Computed values

When BaLaI4 (barium lanthanum iodide) (C2/c, no. 15) is calculated with r2SCAN+rVV10, the elastic constant C11 is 50.6 GPa, the elastic constant C12 is 9.9 GPa, the elastic constant C13 is 12.8 GPa, the elastic constant C22 is 43.5 GPa, the elastic constant C23 is 14.6 GPa and the elastic constant C33 is 54.0 GPa.
We ran r2SCAN meta-GGA on CaGa2S4 (calcium gallium sulfide) (Fddd, no. 70) and found that its elastic constant C11 is 124 GPa, its elastic constant C12 is 22.8 GPa, its elastic constant C13 is 23.6 GPa, its elastic constant C22 is 93.5 GPa, its elastic constant C23 is 24.5 GPa and its elastic constant C33 is 70.4 GPa.
We ran r2SCAN meta-GGA on Ti5VGa6 (Immm) and found that its elastic constant C44 is 118 GPa, its elastic constant C55 is 88.7 GPa and its elastic constant C66 is 116 GPa.
We ran r2SCAN meta-GGA on the Ca-Ag-Zn compound CaAg2Zn2 (I4/mmm, no. 139) and found that its elastic constant C11 is 70.9 GPa, its elastic constant C12 is 54.7 GPa, its elastic constant C13 is 63.0 GPa, its elastic constant C33 is 92.8 GPa, its elastic constant C44 is 24.7 GPa and its elastic constant C66 is 27.8 GPa.
When MoO8P2 (C2/m, no. 12) is calculated with r2SCAN+rVV10, the elastic constant C46 is -12.0 GPa.
We ran r2SCAN+rVV10 on PS4Tl3 (Pnma, no. 62) and found that its elastic constant C44 is 1.2 GPa, its elastic constant C55 is 9.5 GPa and its elastic constant C66 is 8.2 GPa.
When YCu2As2 (yttrium copper arsenide) (P-3m1, no. 164) is calculated with r2SCAN meta-GGA, the elastic constant C11 is 162 GPa, the elastic constant C12 is 60.2 GPa, the elastic constant C13 is 70.3 GPa, the elastic constant C33 is 142 GPa, the elastic constant C44 is 12.4 GPa and the elastic constant C14 is 6.9 GPa.
We ran r2SCAN meta-GGA on the Rh-Au-Sn compound RhAuSn4 (P4/mmm, no. 123) and found that its elastic constant C11 is 123 GPa, its elastic constant C12 is 80.7 GPa, its elastic constant C13 is 74.0 GPa, its elastic constant C33 is 124 GPa, its elastic constant C44 is 23.2 GPa and its elastic constant C66 is 26.3 GPa.
We ran r2SCAN+rVV10 on C6H6NO6P (P21, no. 4) and found that its elastic constant C46 is -0.3 GPa.
When YRh2Si (yttrium rhodium silicide) (P63/mmc, no. 194) is calculated with r2SCAN meta-GGA, the elastic constant C11 is 281 GPa, the elastic constant C12 is 93.1 GPa, the elastic constant C13 is 115 GPa, the elastic constant C33 is 311 GPa and the elastic constant C44 is 59.6 GPa.
When MnSbSe4 (P2/m, no. 10) is calculated with r2SCAN+rVV10, the elastic constant C46 is -5.4 GPa.
When Mo3Cr2MnB4 (Amm2) is calculated with r2SCAN meta-GGA, the elastic constant C44 is 186 GPa, the elastic constant C55 is 214 GPa and the elastic constant C66 is 241 GPa.
We ran r2SCAN meta-GGA on Ba2Ag5BiS6 (barium silver bismuth sulfide) (C2/m, no. 12) and found that its elastic constant C11 is 74.5 GPa, its elastic constant C12 is 42.0 GPa, its elastic constant C13 is 42.9 GPa, its elastic constant C22 is 92.6 GPa, its elastic constant C23 is 37.5 GPa and its elastic constant C33 is 103 GPa.
We ran r2SCAN meta-GGA on La2RuSi (lanthanum ruthenium silicide) (Amm2, no. 38) and found that its elastic constant C11 is 98.2 GPa, its elastic constant C12 is 52.3 GPa, its elastic constant C13 is 52.5 GPa, its elastic constant C22 is 105 GPa, its elastic constant C23 is 53.7 GPa and its elastic constant C33 is 56.5 GPa.
We ran r2SCAN meta-GGA on PtS3Se4Y8 (R-3m, no. 166) and found that its elastic constant C11 is 139 GPa, its elastic constant C12 is 43.7 GPa, its elastic constant C13 is 56.5 GPa, its elastic constant C33 is 127 GPa, its elastic constant C44 is 62.2 GPa and its elastic constant C14 is -22.0 GPa.
We ran r2SCAN meta-GGA on the Sc-Hf-Pd compound Sc5HfPd6 (Immm, no. 71) and found that its elastic constant C44 is 43.6 GPa, its elastic constant C55 is 29.7 GPa and its elastic constant C66 is 42.2 GPa.
We ran r2SCAN meta-GGA on Yb3AuIn3Ge2 (ytterbium gold indium germanide) (P-62m, no. 189) and found that its elastic constant C11 is 110 GPa, its elastic constant C12 is 47.5 GPa, its elastic constant C13 is 38.1 GPa, its elastic constant C33 is 128 GPa and its elastic constant C44 is 47.4 GPa.
We ran r2SCAN+rVV10 on Y4CuTe3 (yttrium copper telluride) (Cmmm, no. 65) and found that its elastic constant C44 is 15.5 GPa, its elastic constant C55 is 58.5 GPa and its elastic constant C66 is 20.4 GPa.
We ran r2SCAN+rVV10 on Bi4As3 (bismuth arsenide) (R-3m, no. 166) and found that its elastic constant C11 is 88.6 GPa, its elastic constant C12 is 41.7 GPa, its elastic constant C13 is 47.8 GPa, its elastic constant C33 is 45.1 GPa, its elastic constant C44 is 28.9 GPa and its elastic constant C14 is 19.4 GPa.
We ran r2SCAN+U on BaTi4O6 (Pmm2) and found that its elastic constant C11 is 356 GPa, its elastic constant C12 is 92.5 GPa, its elastic constant C13 is 93.4 GPa, its elastic constant C22 is 299 GPa, its elastic constant C23 is 99.6 GPa and its elastic constant C33 is 346 GPa.
We ran r2SCAN meta-GGA on BaYGa3O7 (barium yttrium gallium oxide) (Cmm2, no. 35) and found that its elastic constant C11 is 212 GPa, its elastic constant C12 is 66.8 GPa, its elastic constant C13 is 71.4 GPa, its elastic constant C22 is 166 GPa, its elastic constant C23 is 54.3 GPa and its elastic constant C33 is 173 GPa.
When C7H10CoN2O11 (P-1, no. 2) is calculated with r2SCAN+U+rVV10, the elastic constant C44 is 25.1 GPa, the elastic constant C55 is 6.6 GPa, the elastic constant C66 is 13.7 GPa, the elastic constant C14 is 0.4 GPa, the elastic constant C15 is 1.0 GPa and the elastic constant C16 is 1.7 GPa.
We ran r2SCAN+U+rVV10 on Br4GeMn (C2/m, no. 12) and found that its elastic constant C44 is 17.3 GPa, its elastic constant C55 is 7.7 GPa, its elastic constant C66 is 6.1 GPa, its elastic constant C15 is -0.1 GPa, its elastic constant C25 is -0.3 GPa and its elastic constant C35 is -5.9 GPa.
When C12H22Br2 (C2/c, no. 15) is calculated with r2SCAN+rVV10, the elastic constant C46 is -1.3 GPa.
When the Ti-Fe-Cu compound Ti3Fe2Cu (P4/mmm, no. 123) is calculated with r2SCAN meta-GGA, the elastic constant C11 is 206 GPa, the elastic constant C12 is 71.9 GPa, the elastic constant C13 is 93.3 GPa, the elastic constant C33 is 212 GPa, the elastic constant C44 is 59.9 GPa and the elastic constant C66 is 61.5 GPa.
When BSF (P21/m) is calculated with r2SCAN+rVV10, the elastic constant C44 is 2.5 GPa, the elastic constant C55 is 3.1 GPa, the elastic constant C66 is 11.0 GPa, the elastic constant C15 is 2.0 GPa, the elastic constant C25 is 0.5 GPa and the elastic constant C35 is -2.1 GPa.
When the Ti-Cu-Al compound Ti3Cu2Al4 (C2/m, no. 12) is calculated with r2SCAN meta-GGA, the elastic constant C11 is 253 GPa, the elastic constant C12 is 72.6 GPa, the elastic constant C13 is 58.3 GPa, the elastic constant C22 is 260 GPa, the elastic constant C23 is 73.9 GPa and the elastic constant C33 is 245 GPa.
When AgCu2MnS4 (silver copper manganese sulfide) (I-42m, no. 121) is calculated with r2SCAN meta-GGA, the elastic constant C11 is 87.9 GPa, the elastic constant C12 is 68.1 GPa, the elastic constant C13 is 65.0 GPa, the elastic constant C33 is 78.0 GPa, the elastic constant C44 is 18.3 GPa and the elastic constant C66 is 24.2 GPa.
When La6CuSb2 (lanthanum copper antimonide) (P-62m, no. 189) is calculated with r2SCAN+rVV10, the elastic constant C11 is 70.1 GPa, the elastic constant C12 is 26.9 GPa, the elastic constant C13 is 37.0 GPa, the elastic constant C33 is 76.5 GPa and the elastic constant C44 is 30.9 GPa.
We ran r2SCAN meta-GGA on the Ba-Pd-Au-Ga compound BaPdAuGa2 (P4/nmm, no. 129) and found that its elastic constant C11 is 114 GPa, its elastic constant C12 is 47.1 GPa, its elastic constant C13 is 55.9 GPa, its elastic constant C33 is 83.4 GPa, its elastic constant C44 is 28.3 GPa and its elastic constant C66 is 10.7 GPa.
We ran r2SCAN+rVV10 on IrS6Te2 (C2/m, no. 12) and found that its elastic constant C44 is 11.7 GPa, its elastic constant C55 is 10.1 GPa, its elastic constant C66 is 8.0 GPa, its elastic constant C15 is -0.1 GPa, its elastic constant C25 is 0.6 GPa and its elastic constant C35 is 6.7 GPa.
We ran r2SCAN meta-GGA on the Ti-Ni-Al compound Ti2Ni2Al (P4/mbm, no. 127) and found that its elastic constant C11 is 253 GPa, its elastic constant C12 is 127 GPa, its elastic constant C13 is 116 GPa, its elastic constant C33 is 246 GPa, its elastic constant C44 is 82.4 GPa and its elastic constant C66 is 88.9 GPa.